Simulation summary

crystal & symmetry & case & functional & remark & minimum optical phonon frequency ω_min at the Γ point (imaginary modes negative) [cm⁻¹] \\
\hline
K3BaSe2Cl & P4/mmm & - & PET-OMat-S (machine-learned potential) & - & -43.22 \\
ordered Si0.625Ge0.375 & P-43m & P = 0.5 GPa & PBEsol & - & 89.54 \\
PdNi2 & P-3m1 & - & PBE & - & 87.49 \\
KMgScN2 & P-4m2 & +2.4% uniaxial strain along [001] & PBE+rVV10L & - & 48.68 \\
cubic disilver oxide & Pn-3m & - & PBEsol & - & 41.73 \\
Sr2HfSnO6 & P4/m & - & MACE-MPA-0+D3(BJ) (machine-learned potential) & - & 59.87 \\
PtSb2 (platinum diantimonide) & Pa-3 & in the unit cell of AuSb2 & MACE-MPA-0 (machine-learned potential) & - & 62.73 \\
β-disodium disulfide & - & (11-20) in-plane biaxial strain of -1.5% & PBEsol & - & 68.38 \\
ordered Hg0.5Zn0.5S & P3m1 & +1.6% axial strain in the [0001] direction & PBE & - & 40.91 \\
AlPO4 (aluminium orthophosphate) & I-4 & uniaxially strained by +2.4% along [110], zero transverse strain & MACE-MPA-0 (machine-learned potential) & - & 92.25 \\
AlSc3O6 & Cm & - & MACE-MPA-0 (machine-learned potential) & - & -59.24 \\
ordered In0.5Ga0.5N & P-4m2 & uniaxially strained by +4.5% along [001], zero transverse strain & PBEsol & - & 141.0 \\
CrMoO6 & P4mm & - & PBE & doubtful & -486.9 \\
PbBeS2 & P3m1 & - & MACE-MPA-0 (machine-learned potential) & doubtful: it relaxed to a cell whose proportions differ from the given one's by over 8% & 58.76 \\
Mo4AlCP2 & P-3m1 & - & PBE & - & 68.11 \\
chalcopyrite AISe & I-42d & (001) in-plane biaxial strain of -1% & LDA & - & 27.25 \\